WMoO4 in Amm2 by DD-RSH-CAM -> calculated smallest direct gap 2.346 eV
TiSn3Se8, 2D sheet, uniaxially strained in-plane by +1.5%, normal to a shortest lattice vector, remaining dimensions unchanged by r2SCAN (remark: doubtful: the gap is so narrow that the bands may be crossed or inverted) -> calculated smallest direct gap 0.763 eV
C14H4S12 in P-1, +2.4% (010) biaxial strain by r2SCAN+D3(BJ)-ATM -> calculated smallest direct gap 1.333 eV
ordered Cd0.6Zn0.4S in I-4m2 by LAK -> calculated smallest direct gap 2.056 eV
ZrPtSSe3 in Cm by LDA (remark: doubtful: the gap is so narrow that the bands may be crossed or inverted) -> calculated smallest direct gap 0.694 eV
NaLiSc2S4 in P3m1, -3% (0001) biaxial strain by WC -> calculated smallest direct gap 2.125 eV
Ba2Ag2Te2Se in C2/m by M08-SO -> calculated smallest direct gap 3.391 eV
ZnSiPAs in Cc by PBEsol+D3(BJ) -> calculated smallest direct gap 0.967 eV